Ti2Ag (I4/mmm), (1 0 1) surface plane, 8.4 Å film by HISS (remark: doubtful: it includes the strain energy of another functional's geometry) -> surface energy 2.2 J/m^2